Computed values

crystal, method, energy from the start [eV]
"Si: the Si(001) surface with 1 N, 1 O and 1 Si added, structure 11d79b", PBEsol, -0.86